InGa$_3$As$_2$Sb$_2$ [R3m, No. 160] | PET-OMat-S (machine-learned potential) | formation enthalpy: -0.19 eV atom⁻¹
BN [P$\bar{6}$m2, No. 187], point defect v$_{\mathrm{B}}^{0}$ (site 2 of 2), 36-atom cell, N-rich growth conditions | rev-vdW-DF2 | E$_f$: 7.26 eV
Cd3Zn3S5Se [P3m1], neutral Zn vacancy (next to 3 S and 1 Se), 36-atom cell | r2SCAN (remark: doubtful: the moment doesn't fit the electron count, so bands are partly filled on this k-mesh) | M$_{tot}$ per cell: 1.111 μB | highest spin moment of any atom: 0.144 μB
WMo$_2$N$_3$ [P$\bar{6}$m2, No. 187] | PET-MAD-S 1.6 (machine-learned potential) | elastic constant C$_{44}$: 70.17 GPa
WCu [P4/mmm, No. 123], point defect v$_{\mathrm{W}}^{0}$, (001) biaxial strain ε = -3%, 32-atom cell, W-rich limit | optB88-vdW (remark: doubtful: it includes the strain energy of another functional's geometry) | E$_f$: 0.54 eV
VSn4S5Se5 [Cm] | PBE+D3(BJ) | cell parameter a: 22.54 angstrom | b lattice parameter: 3.684 angstrom | lattice parameter c: 8.749 angstrom | β angle of the conventional unit cell: 106.7 deg
Ti5C2N3 [C2/m], B substituting for N (site 1 of 2), 16.7% B | PBEsol | electronic DOS in a window of about ±0.4 eV centered on the Fermi energy: 0.305 states/eV per atom
Mg$_4$OF$_6$ [P4$_2$/nmc, No. 137] | BLYP (remark: doubtful: it includes the strain energy of another functional's geometry) | formation enthalpy: -3.44 eV atom⁻¹